compound & space group & theory & volume [Å³/atom] \\
\hline
Xe & Fm-3m, cubic & LDA & 50.0 \\